{"compound": "zincblende gallium phosphide", "space_group": "F-43m", "system": "Ga interstitial (Ga_i), charge 0, spin 1/2, about Cs symmetry, nucleus: P with 5 Ga at 2.37 to 2.62 Å, 2.43 Å from the atom with the most spin, mean of 2 alike", "method": "r2SCAN on HSE06 geometries", "remark": "this charge is never the stable one; the state is in doubt", "spin-up minus spin-down electron count in the atom's Voronoi cell [electrons]": 0.039}
{"compound": "monoclinic tungsten trioxide", "space_group": "P21/c", "system": "P-for-O substitution (P_O), on the 4e site with 2 W neighbours at a mean 1.97 Å", "method": "r²SCAN", "Bader charge on P for defect charge state q = +3 [e]": 1.54}
{"compound": "gas-phase reaction Al(CH3CH(CH2)CH3)Cl2 → AlHCl2 + CH3C(CH2)CH3", "method": "transition-state theory on ωB97M(2)//PBE0-D3(BJ) with Lindemann falloff", "remark": "the same calculation in ωB97M-V missed its lab check on main-group rates", "log10 k (s⁻¹) at 300 °C in 100 Pa N2": 0.8}
{"compound": "wurtzite CdSe", "space_group": "P63mc", "system": "Zr on Cd's site", "method": "DD-RSH-CAM", "d_min(Zr–Se), q = +2 [Å]": 2.53, "off-center displacement of Zr (charge state +2) [Å]": 0.03}
{"compound": "N/Al(110) with 6.7 N atoms nm⁻² adsorbed on the originally clean surface", "system": "removal of one surface atom as Al(g), 0.90 nm² cell", "method": "RPBE//r2SCAN+rVV10", "remark": "not checked against measurements; a rebuilt layer, which a real surface needn't reach; an upper bound", "ΔE_removal at the most favorable site found, with any ligands drawn from the surface [eV]": 3.51}
{"compound": "monoclinic IGZO", "space_group": "P2/m", "system": "O–Al defect pair (O_i–Al_Ga), Ga and Zn ordered in rows, charge +1, spin 1/2, about Cs symmetry, nucleus: In with 6 O at 2.16 to 2.24 Å, 4.62 Å from the atom with the most spin", "method": "DD-PBE0 on HSE06 geometries", "remark": "the isotropic part lacks core polarization", "¹¹⁵In isotropic hyperfine constant [MHz]": -10.3, "anisotropic ¹¹⁵In hyperfine interaction constant b (A∥ = a + 2b) [MHz]": 0.20}
{"compound": "(-111)-oriented monoclinic HfO2 after surface hydroxylation (2.3 × 10¹⁴ terminal and 2.3 × 10¹⁴ bridging OH groups/cm²)", "system": "C atom (in C3H7Cl2Si; bonded to 2 H, C and Si) of the adsorbed product of the step O-H* + Si(nPr)Cl3 → O-Si(nPr)Cl2* + HCl, coverage 0.76 per nm²", "method": "r2SCAN+rVV10", "remark": "the product may have lower forms", "min. C-H bond distance [Å]": 1.09, "longest C-H bond distance [Å]": 1.10, "length of the C–C bond [Å]": 1.53, "r(C-Si) [Å]": 1.89, "height h above the top non-H atom of the adsorbate-free slab [Å]": 2.5}
{"compound": "monoclinic HfO2 of space group P21/c doped with Gd (12.5% of cation sites) and Ge (6.25% of cation sites), compensated by vacancies on 3.12% of O sites", "system": "stress-free, one quasi-random Hf26Gd4Ge2O62 cell", "method": "r2SCAN+rVV10", "remark": "not checked against measurements; a more distorted form of the stress-free monoclinic phase is lower", "relative energy with respect to the ferroelectric Pca2_1 phase [meV per formula unit]": 1.6}
{"compound": "amorphous In-Ga-Zn-O (In:Ga:Zn = 2:1:1)", "system": "In atom (neighbours O at 2.08, 2.10, 2.12 and 2.14 Å; nearest metal Ga at 2.99 Å; 1.84 Å from the defect) at an O vacancy holding one H (charge 0; as H on metal; the missing O was bonded to 3 In and 1 Zn; nearest metals Ga at 1.7 Å, In at 1.8 Å, In at 2.3 Å, Zn at 2.9 Å and In at 3.6 Å)", "method": "LAK on r2SCAN geometries", "remark": "not checked against measurements; a learned potential made the glass; the isotropic part lacks core polarization; this form is never the stable one in HSE06", "¹¹⁵In isotropic hyperfine coupling constant [MHz]": 451, "A_min(¹¹⁵In) (hyperfine principal value of smallest magnitude) [MHz]": 423, "principal hyperfine parameter Aii of ¹¹⁵In (second largest in magnitude) [MHz]": 426, "largest-magnitude eigenvalue of the In-115 hyperfine matrix [MHz]": 504}
{"compound": "reaction Ru(CH2CHCHCH2)(PhEt)* → Ru(cyclo[C(CHCH3)CHCHCHCHCH])(CH2CHCHCH2)* + H* on Ru(10-11)", "system": "PhEt: ethylbenzene", "method": "harmonic transition-state theory on optB88-vdW//rev-vdW-DF2", "remark": "the same calculation in rev-vdW-DF2 missed its lab check on barriers; the barrier may be far too high, as the path may not begin at the reactant's lowest pose", "log10(kf/s⁻¹) at 200 °C": 5.5, "log10(kf/s⁻¹) at 300 °C": 6.8, "log10(kf/s⁻¹) at 400 °C": 7.7, "log10 of the reaction probability per incident gas molecule at 300 °C": 0.0}
{"compound": "the gas-phase dissociation Mo(CO)(PMe3) → Mo(PMe3) + CO", "method": "r2SCAN-D4//ωB97X-D3(BJ)", "remark": "not checked against measurements; a ground state's spin is unsure", "BDE(0 K) [eV]": 1.87}
{"compound": "individual Bi atom on a free-standing 1H-WSe2 membrane with a single-atom W vacancy", "method": "rev-vdW-DF2 on r2SCAN+rVV10 geometries", "remark": "not checked against measurements; a trap on the path costs more to leave; from below, a trap on the path costs more to leave; assumes that the spin changes freely; leaving the opening costs more", "activation energy for passing through the sheet from above, starting from the landing site [eV]": 1.24, "activation energy for passing through the sheet from below, starting from the landing site [eV]": 1.24}
{"compound": "Cl abstraction from adsorbed SiCl3OC(CH3)(CHC(CH3)(O)), giving SiCl2OC(CH3)(CHC(CH3)(O))* + Cl*, on Ni/Si-terminated NiSi(111)", "method": "RPBE//rev-vdW-DF2", "remark": "the saddle is mainly another motion than the bond's breaking", "apparent activation energy relative to the gas-phase reactant [eV]": 0.72}
{"compound": "gas-phase reaction RuCp(SiH3)(CO)2 → Ru(SiH3)(CO)2 + Cp", "method": "r2SCAN-D4//PBE0-D3(BJ)", "remark": "not checked against measurements", "ΔH_diss(298 K) of the bond [kJ mol⁻¹]": 443.2}
{"compound": "zincblende GeSi", "system": "Pt-for-Ge substitution (Pt_Ge), ordered model, neutral", "method": "r2SCAN + T-matrix and Boltzmann transport", "remark": "this method missed its lab check; rough, as its electronic state depends on the k-points; the real, disordered material conducts heat much less well; rough, as an atom is too loosely held to be harmonic", "defect concentration for a 10% reduction in lattice thermal conductivity at 300 K [cm^-3]": 5.1e+17, "defect concentration for a 50% reduction in lattice thermal conductivity at 300 K [cm^-3]": 9.8e+18}
{"compound": "sulfur-containing Σ = 7 (321)[-111] symmetrical tilt boundary in body-centred cubic Mo", "system": "interstitial, 1.08 solute atoms per nm²", "method": "r²SCAN", "smallest distance between an sulfur atom and any molybdenum atom [Å]": 2.31, "Bader charge qB of the S impurity [e]": -1.21, "GB expansion along the plane normal, referenced to the clean GB [Å]": 0.14}
{"compound": "isolated neutral S–Fe atom pair", "system": "lowest electronic state found, spin-unrestricted", "method": "scalar-relativistic MP2", "remark": "unlike r2SCAN's", "number of unpaired electrons (nα − nβ) at r = 0.9 Å": 0.00, "number of unpaired electrons (nα − nβ) at r = 1.1 Å": 0.00, "number of unpaired electrons (nα − nβ) at r = 1.2 Å": 0.00, "number of unpaired electrons (nα − nβ) at r = 1.3 Å": 0.00, "number of unpaired electrons (nα − nβ) at r = 1.4 Å": 0.00}
{"compound": "the reaction Co(acac)3(g) + SiH3N(CH3)2(g) → CoSi(s) + 2 CH2CCHCCH(g) + HCN(g) + 6 CO(g) + 21/2 H2(g)", "system": "acac: acetylacetonate", "method": "RPBE//rev-vdW-DF2", "remark": "this method missed its lab check, putting depositions too far uphill", "electronic energy change of the reaction, ΔE [eV]": 16.42, "Gibbs free energy of reaction at 200 °C and 1 bar partial pressure of each gas [eV]": 1.60, "Gibbs free energy of reaction at 300 °C and 1 bar partial pressure of each gas [eV]": -0.93, "Gibbs free energy of reaction at 400 °C and 1 bar partial pressure of each gas [eV]": -3.47}
{"compound": "gaseous SiF2I", "system": "name: difluoroiodosilyl radical", "method": "ωB97M-V//ωB97X-D3(BJ)", "adiabatic ionization potential [eV]": 8.06}
{"compound": "amorphous In-Zn oxide (In:Zn = 2:1)", "system": "O atom (neighbours In at 2.07 Å (which has 3 O), In at 2.09 Å (4 O), In at 2.20 Å (6 O); 2.14 Å from the defect) at an O vacancy (charge +1; the missing O was bonded to 2 In and 2 Zn; nearest metals In at 1.8 Å, Zn at 2.3 Å, Zn at 2.6 Å, In at 2.6 Å and Zn at 3.3 Å)", "method": "HSE06 on r2SCAN geometries", "remark": "not checked against measurements; a learned potential made the glass; it may ionize in a larger cell; this form is never the stable one in HSE06", "Fermi contact coupling A_iso of ¹⁷O [MHz]": -71.0, "principal ¹⁷O HFCC (smallest in magnitude) [MHz]": -54.0, "¹⁷O hyperfine tensor eigenvalue of second-largest magnitude [MHz]": -55.0, "¹⁷O hyperfine tensor eigenvalue of greatest magnitude [MHz]": -104}
{"compound": "polar o-phase of HfO2 (space group Pca2_1) doped with Ta at 12.5% of cation sites and charge-balanced by vacancies on 3.12% of cation sites", "system": "stress-free, one quasi-random Hf27Ta4O64 cell", "method": "DFT-LDA", "remark": "not checked against measurements", "mean optical dielectric constant": 5.29}
{"compound": "the gas-phase ion-pair formation e⁻ + RhO → Rh⁺ + O⁻ + e⁻", "method": "r2SCAN-D4//ωB97X-D3(BJ)", "remark": "not checked against measurements; an atom's spin-orbit lowering may be too small", "thermochemical threshold at 0 K [eV]": 10.62}
{"compound": "α-cristobalite SiO2(101) surface with 4.9 single silanol groups per nm²", "system": "gain peak (mostly the O-H stretch of weakly hydrogen-bonded OH bonded to Si; the higher in wavenumber of 2 such) in the infrared difference spectrum (after less before, reacting groups only, field normal to the surface, 20 cm-1 line width) of the step O-H* + SiMe3Cl → O-SiMe2Cl* + CH4, 1.6 nm² cell", "method": "r2SCAN+rVV10", "remark": "not checked against measurements; the product may have lower forms", "height-matched single-line IR intensity gained per simulation cell [km/mol]": 130}
{"compound": "the gas-phase dissociation Re(OH)4 → Re(OH)3 + OH", "method": "PBE0-D3(BJ)//ωB97X-D3(BJ)", "remark": "not checked against measurements", "BDE(0 K) [eV]": 3.28}